Simulation summary

Formula & Case & Functional & Remark & Result \\
\hline
O$_2$ as a molecular interstitial in a low-density model of amorphous InGaZnO$_4$ at 5.53 g/cm³ & void-adjacent site where it sits as triplet O$_2$ in charge state 0, neither O bonded to a metal, E$_F$ at the CBM, relative to O$_2$ gas & HISS & a learned potential made the glass; not checked against measurements, and a related check on crystals missed; without dispersion; one site in one model & E^f (q = 0) 0.06 eV; E^f (q = -1) -0.17 eV; E^f (q = -2) -1.08 eV \\
amorphous In-Ga-Zn oxide (In:Ga:Zn = 4:1:1) & O atom (bonded to 3 In and 1 Zn; 3.03 Å from the defect) at an O vacancy (charge +2; the missing O was bonded to 2 In and 2 Zn; nearest metals In at 2.0 Å, Zn at 2.4 Å, In at 2.7 Å, Zn at 2.8 Å and In at 3.4 Å) & LAK on r2SCAN geometries & such values missed their lab check; a learned potential made the glass; includes a lasting rearrangement of the glass & ¹⁷O quadrupolar coupling constant C_Q 1.58 MHz \\